Simulation summary

[RPBE on rescaled r2SCAN geometries] cubic Cu [#225], substitutional Cl-F pair (both on Cu sites), 2.83 Å pair in a 108-site cell, parent sites 3.57 Å apart, 4 host atoms common to both first shells (remark: the same calculation in r2SCAN missed its lab check on indium's pairs in Cu and Ag): binding energy (positive for attraction) = 0.339 eV